First-principles data

Compound & Symmetry & Method & Remark & Result \\
\hline
KTlGeCl6 & F-43m, No. 216 & DFT (r2SCAN) & - & effective mass of electrons 0.50 m_e \\
Hf2ZrAl6 & P6/mmm, No. 191 & DFT-PBEsol & - & cell volume per atom 17.4 A^3/atom \\
KAgSe & P63/mmc & hybrid DFT (HSE06) & - & calculated VBM–CBM gap 1.05 eV \\
ordered Ba0.75Sr0.25ClBr & I4mm, No. 107 & TPSS & doubtful: it includes the strain energy of another functional's geometry & heat of formation -2.50 eV atom⁻¹ \\
L12 Mn3Ge & - & DFT (LDA) & without LO-TO splitting & top zone-centre optical mode 309 1/cm \\
ordered Mg0.2Cd0.8O & I-4, No. 82 & DFT-PBEsol & - & elastic stiffness c33 121.9 GPa; elastic stiffness c44 35.18 GPa; Poisson's ratio (Voigt–Reuss–Hill average) 0.409; v_L (polycrystal) 4.724 km s⁻¹; speed of sound (shear waves, polycrystal) 1.850 km s⁻¹; elastic Debye temperature θ_D 252.3 K \\
NbRu2 & P6_3/mmc, No. 194 & r2SCAN-L & - & DOS within ~0.2 eV of E_F 1.069 states/eV per atom \\
SrAg2GeS3Se & P1, No. 1 & PET-OMat-S+D3(BJ) (machine-learned potential) & - & heat of formation -0.79 eV atom⁻¹ \\